compound, space group, case, method, remark, surface energy [J/m^2]
GaCo₃Lu₂, P6₃/mmc, (101̄3) face, DFT (r2SCAN), -, 1.71
BaCHF2, P-3, (0001) surface, r2SCAN+rVV10, -, 0.12
AlBiTe₂, P3̄m1, (011̄1) face, r2SCAN+rVV10, perhaps lowered by a distortion, 0.19
Hf5Te3, P63/mcm, (10-12) surface, DFT (r2SCAN), perhaps lowered by a distortion, 0.36
Ti₂ScN₂, R3̄m, (011̄5) face, DFT (r2SCAN), -, 1.64
Mo₂AlLiN₄, Pnnm, (101) face, DFT (r2SCAN), -, 2.63
Rh₆FeB₃, Cm, (110) face, DFT (r2SCAN), -, 2.10
cubic perovskite NbSrO₃, Pm3̄m, (100) face, r2SCAN+rVV10, -, 1.49
Tc3Sb3As4, Im-3m, (111) surface, r2SCAN+rVV10, -, 1.08
Y₂Ce₂O₇, Fd3̄m, (110) face, r2SCAN+rVV10, may be polar, 1.07
D023-Ga₃Zr, -, (112) face, DFT (r2SCAN), -, 1.24
CeGe₇O₁₆, P1, (010) face, DFT (r2SCAN), -, 0.59
Ti₃HfSi₄, Pm, (001) face, DFT (r2SCAN), -, 1.95
Bi₇Pt₂Ba₃, P2/m, (113̄) face, r2SCAN+rVV10, -, 0.53
LiVO₃·H₂O, P2₁/m, (100) face, r2SCAN+rVV10, -, 0.42
AgTlF₂, Pnma, (010) face, DFT (r2SCAN), perhaps lowered by a distortion, 0.19